Calculated properties

Formula  Symmetry  Functional  Result
ordered ZrPtCuIn0.5Al0.5  P-4m2  r2SCAN  calculated band gap with spin-orbit coupling 0.00 eV
Ba6PS4  Cmcm  r²SCAN+rVV10  mean Bader basin volume (Ba) 30.4 Å³; mean Bader basin volume (P) 47.0 Å³; mean Bader basin volume (S) 36.8 Å³
Zr2Gd2O7  P2_1/c  HSE06  calculated least direct gap 5.52 eV
SrPdS2O8  R-3  r2SCAN  mean spins with what they induce (Pd) 2 μB